DFT results

- cubic EuBaHfTiO₆ (F4̄3m, no. 216), (001) biaxial strain, ε = -2%: CHGNet 0.3.0+D3(BJ) (machine-learned potential) strain energy per atom 11.36 meV atom⁻¹, average of the two in-plane principal stresses (tension taken as positive) -7.340 GPa
- ordered W₀.₅Mo₀.₅S₂, sheet, +0.75% equibiaxial in-plane strain: GFN1-xTB (tight binding) strain energy per atom 1.305 meV atom⁻¹, mean in-plane 2D stress (positive = tensile) 0.898 N/m
- orthorhombic CrGeTe₂ (Pnnm, no. 58), (001) biaxial strain, ε = +0.8%: PET-OMat-S (machine-learned potential) strain energy per atom 0.679 meV atom⁻¹, average of the two in-plane principal stresses (tension taken as positive) 0.549 GPa
- rhombohedral MnFe₂Al (R3̄m, no. 166), under biaxial strain of +2% in the (112̄0) plane, other dimensions fixed: SevenNet-l3i5+D3(BJ) (machine-learned potential) strain energy per atom 12.18 meV atom⁻¹, average of the two in-plane principal stresses (tension taken as positive) 8.303 GPa
- orthorhombic RuPdGe₂ (Pmn2₁, no. 31), under biaxial strain of +1.5% in the (100) plane, other dimensions fixed: DFT-r2SCAN strain energy per atom 8.787 meV atom⁻¹, average of the two in-plane principal stresses (tension taken as positive) 6.125 GPa
- tetragonal ordered Ba₀.₅Ca₀.₅TiO₃ (P4/mmm, no. 123), +2.25% shear, axes [110] and [001]: rigid-ion Morse (force field) strain energy per atom 2.282 meV atom⁻¹, shear stress 2.684 GPa
- CdSnO3 (R32), +2% biaxial strain in the (11-20) plane: PBE+D3 strain energy per atom 5.914 meV atom⁻¹, average of the two in-plane principal stresses (tension taken as positive) 3.373 GPa
- Pb3Ge3WO12 (R3), +2% biaxial strain in the (0001) plane: PET-OMat-S (machine-learned potential) strain energy per atom 2.015 meV atom⁻¹, average of the two in-plane principal stresses (tension taken as positive) 0.845 GPa
- rock-salt TiN (Fm-3m), +0.75% biaxial strain in the (110) plane: PET-OMat-S (machine-learned potential) strain energy per atom 1.740 meV atom⁻¹, average of the two in-plane principal stresses (tension taken as positive) 3.838 GPa
- In2SeS, sheet, +4.8% uniaxial strain along a shortest lattice vector, other dimensions held: CHGNet 0.3.0 (machine-learned potential) strain energy per atom 4.505 meV atom⁻¹, σ2D (uniaxial, tensile positive) 0.757 N/m
- orthorhombic ZnGeN2 (Pna21), -1.2% biaxial strain in the (001) plane: DFT-PBE strain energy per atom 4.107 meV atom⁻¹, average of the two in-plane principal stresses (tension taken as positive) -4.638 GPa
- orthorhombic Ti₂PtPdSi₂ (Pmn2₁, no. 31), uniaxial strain ε = -1.2% along [001]: DFT-PBE strain energy per atom 1.850 meV atom⁻¹, uniaxial normal stress (compression negative) -3.247 GPa
- tetragonal Mn₃FeNi₁₂ (P4/mmm, no. 123), (001) biaxial strain, ε = +4.5%: SevenNet-l3i5 (machine-learned potential) strain energy per atom 22.39 meV atom⁻¹, average of the two in-plane principal stresses (tension taken as positive) 6.424 GPa
- BiSbSe₃, sheet, uniaxial strain of -2% parallel to the shortest primitive vector: DFT-PBEsol strain energy per atom 2.525 meV atom⁻¹, σ2D (uniaxial, tensile positive) -1.356 N/m
- Ge3Si3N8 (P-6), +1% uniaxial strain along [0001], other dimensions held: PET-OMat-S (machine-learned potential) strain energy per atom 1.583 meV atom⁻¹, uniaxial normal stress (compression negative) 4.336 GPa
- trigonal GaAlNP (P3m1, no. 156), (0001) biaxial strain, ε = +2%: DFT-r2SCAN strain energy per atom 9.979 meV atom⁻¹, average of the two in-plane principal stresses (tension taken as positive) 5.114 GPa